According to HSE06, monoclinic ZnCu2SiTe2Se2 [C2, No. 5] has a magnetic moment of 0.00 μB/atom.
According to r²SCAN+U, Ni8CrRh15O32 [Cm] (remark: the magnetic order is undecided) has a magnetic moment of 0.02 μB/atom.
At the r2SCAN level, orthorhombic BaTeS3 [Pnma, No. 62] shows a magnetic moment of 0.00 μB/atom.
According to r2SCAN, β-diniobium nitride has a magnetic moment of 0.00 μB/atom.
At the r²SCAN+rVV10 level, K3P [P63/mmc] shows a magnetic moment of 0.00 μB/atom.
At the r²SCAN+U level, trigonal TiNiTeO6 [P-31c, No. 163] shows a magnetic moment of 0.00 μB/atom.
According to r2SCAN, rhombohedral LuKO2 [R-3m, No. 166] has a magnetic moment of 0.00 μB/atom.
At the r2SCAN level, orthorhombic Pd3SrO6 [Cmmm, No. 65] shows a magnetic moment of 0.00 μB/atom.
According to r2SCAN, tetragonal NiMn2 [I4/mmm, No. 139] has a magnetic moment of 0.00 μB/atom.
At the HSE06 level, monoclinic Ti12CdSr7O32 [Cm, No. 8] shows a magnetic moment of 0.00 μB/atom.
At the r2SCAN level, monoclinic Cr2Hf2C3 [C2/m, No. 12] shows a magnetic moment of 0.00 μB/atom.
At the r2SCAN level, hexagonal WHfN2 [P-6m2, No. 187] shows a magnetic moment of 0.00 μB/atom.
At the HSE06 level, rhombohedral Ir2Sr3O9 [R-3c, No. 167] shows a magnetic moment of 0.00 μB/atom.
At the r2SCAN level, tetragonal CrMn31N32 [I4/mmm, No. 139] shows a magnetic moment of 0.01 μB/atom.
At the r2SCAN level, orthorhombic ScFeO3 [Pnma, No. 62] shows a magnetic moment of 0.00 μB/atom.
According to r2SCAN, hexagonal In2MgN2 [P6_3/mmc, No. 194] has a magnetic moment of 0.00 μB/atom.
According to r2SCAN, triclinic AgCu7P16 [P1, No. 1] has a magnetic moment of 0.00 μB/atom.
At the r²SCAN+rVV10 level, monoclinic Sc4Te4Se [C2/m, No. 12] shows a magnetic moment of 0.00 μB/atom.
At the r²SCAN+rVV10 level, triclinic OsPb15Te24 [P1, No. 1] shows a magnetic moment of 0.00 μB/atom.
At the r²SCAN+rVV10 level, GaAlN2 [I-42d] shows a magnetic moment of 0.00 μB/atom.
At the r²SCAN+rVV10 level, tetragonal RbClF [I4/mmm, No. 139] shows a magnetic moment of 0.00 μB/atom.
According to r2SCAN, cubic In2Rh3Hf2 [Pn-3m, No. 224] has a magnetic moment of 0.00 μB/atom.
According to r2SCAN, orthorhombic IrNi31Mo16 [Fmm2, No. 42] has a magnetic moment of 0.00 μB/atom.
At the r²SCAN+U level, BaMn(CO3)F2 [P63/m] shows a magnetic moment of 0.00 μB/atom.